Simulation summary

1. tetragonal MnFe$_2$Al$_3$ in P4/mmm: r²SCAN (remark: doubtful: it relaxed to a cell whose proportions differ from the given one's by over 8%) second-order elastic constant C$_{44}$ 43.68 GPa, maximum local spin moment 3.388 Bohr magnetons
2. rhombohedral AgCu$_3$Al$_3$ in R3m: EAM (force field) second-order elastic constant C$_{44}$ 31.83 GPa, ν$_{VRH}$ 0.359, speed of sound (longitudinal, polycrystalline) 4.766 km/s, aggregate shear-wave velocity V$_S$ 2.237 km/s, Θ$_D$ (elastic) 304.8 K
3. tetragonal HfRuPdGa in I$\bar{4}$m2: PET-OMAD-S (machine-learned potential) second-order elastic constant C$_{44}$ 82.36 GPa, ν$_{VRH}$ 0.351, speed of sound (longitudinal, polycrystalline) 4.608 km/s, aggregate shear-wave velocity V$_S$ 2.209 km/s, Θ$_D$ (elastic) 297.6 K
4. tetragonal NbTa$_8$ in I4/mmm: MACE-MPA-0 (machine-learned potential) second-order elastic constant C$_{44}$ 31.86 GPa, maximum zone-centre vibrational frequency of the computational cell 160.4 cm-1, ν$_{VRH}$ 0.423, speed of sound (longitudinal, polycrystalline) 3.918 km/s, aggregate shear-wave velocity V$_S$ 1.431 km/s, Θ$_D$ (elastic) 183.6 K
5. tetragonal Fe$_4$CoNi$_{11}$ in P4/mmm: EAM (force field) second-order elastic constant C$_{44}$ 115.2 GPa, ν$_{VRH}$ 0.312
6. rhombohedral Hg$_2$Zn$_3$SeTe$_4$ in R3m: Stillinger-Weber (force field) second-order elastic constant C$_{44}$ 16.95 GPa, ν$_{VRH}$ 0.334, speed of sound (longitudinal, polycrystalline) 3.341 km/s, aggregate shear-wave velocity V$_S$ 1.668 km/s, Θ$_D$ (elastic) 180.7 K
7. tetragonal Hf$_3$Ru$_2$Ni in P4/mmm: SevenNet-0 (machine-learned potential) second-order elastic constant C$_{44}$ 24.68 GPa, ν$_{VRH}$ 0.449, speed of sound (longitudinal, polycrystalline) 3.862 km/s, aggregate shear-wave velocity V$_S$ 1.178 km/s, Θ$_D$ (elastic) 156.0 K
8. Ti3Co2Al in P4/mmm: MACE-MPA-0 (machine-learned potential) second-order elastic constant C$_{44}$ 61.45 GPa, ν$_{VRH}$ 0.335, speed of sound (longitudinal, polycrystalline) 6.423 km/s, aggregate shear-wave velocity V$_S$ 3.196 km/s, Θ$_D$ (elastic) 440.4 K